DFT results

r²SCAN gives PbSb2O6-type calcium metaantimonate an electronic dielectric constant of 3.36, an ionic part of the relative permittivity of 5.56, a refractive index of 1.83, a birefringence of 0.179, a reflectance R (hν < Eg) of 0.086 and an electronic polarizability of 12.7 Å³ per formula unit.